AlGa2O4 (space group R3m, rhombohedral) / DFT-r2SCAN / density ρ: 4.88 g/cm3 / energy relative to the most stable decomposition products: 59 meV/atom / cohesive energy (E_coh): 5.32 eV atom⁻¹
Hf2MgN3 (space group P63/mmc, hexagonal) / DFT-r2SCAN / density ρ: 10.20 g/cm3 / energy relative to the most stable decomposition products: 167 meV/atom / cohesive energy (E_coh): 6.41 eV atom⁻¹ / electronic DOS g(EF): 0.25 per eV per atom
GeLiMg2P3 (space group Cc, monoclinic) / TASK / calculated TASK lowest direct band gap minus fundamental band gap: 0.13 eV
B2NiO6Zr (space group R-3, rhombohedral), temperature: 300 / r²SCAN+U / r2SCAN+U BTE 4ph share of heat-carrying phonon scattering at T = 300 K: 3.7 % / Λ50 (r2SCAN+U phonon BTE, 300 K): 34.5 nm / relative increase in r²SCAN+U κph at T = 300 K with isotope scattering switched off: 3.0 %
AuSbTe (space group P212121, orthorhombic) / phonons at Γ and the response to a field (r²SCAN+rVV10) / relative permittivity εr (static, AMSET input): 25.5 / effective polar optical phonon energy: 13 meV
Cl4Ga2O (space group P-1, triclinic) / r²SCAN+rVV10 / shear modulus μ: 8 GPa / tensile modulus: 21 GPa
Al5Nb3O12 (space group P-3c1), gap: HSE06, wavelength: 589, thickness: 500 / an independent-particle absorption spectrum (r²SCAN, shifted to HSE06's gap) / calculated absorption onset offset E_onset − Eg: 0.10 eV / index of refraction at 589 nm: 2.59 / optical birefringence at 589 nm: 0.839
AlHfNbZr (100) surface (space group Amm2, orthorhombic) / DFT-r2SCAN / surface energy: 1.99 J m-2
LaSb3Se2Te7 (space group C2221, orthorhombic) / DFT-r2SCAN / density ρ: 5.51 g/cm3 / energy relative to the most stable decomposition products: 114 meV/atom / cohesive energy (E_coh): 2.93 eV atom⁻¹
CuGeMg2NiP (space group Pmm2, orthorhombic) / DFT-PBEsol / volume per atom: 15.0 Å^3/atom
titanium phosphide (space group P63/mmc, hexagonal) / DFT-r2SCAN / volume per atom: 15.5 Å^3/atom
ScAl2C2 (space group P-3m1) / r²SCAN+D4 / density ρ: 3.54 g/cm3 / energy relative to the most stable decomposition products: 88 meV/atom / electronic DOS g(EF): 0.21 per eV per atom
NiAs2O4 (space group P42/mbc) / r²SCAN+U / volume per atom: 13.8 Å^3/atom
Pd7Ga2O10 (space group C2/m) / DFT-r2SCAN / net magnetic moment μ: 0.00 μ_B/atom
PdF2-type nickel fluoride (space group Pa-3, cubic) / DFT-r2SCAN / largest site-resolved magnetic moment: 1.72 Bohr magnetons / saturation magnetic polarisation Js: 0.00 T / E(lowest non-FM order) − E(FM): -17 meV per magnetic atom; vs measured: NiF2 (tetragonal, P42/mnm): ordered moment 2 μB (for Ni, 23 K)
AlCd2LiTe4 (space group Pmn21, orthorhombic) / r²SCAN+rVV10 (remark: without LO-TO splitting) / maximum zone-center phonon frequency (no LO-TO splitting): 328 1/cm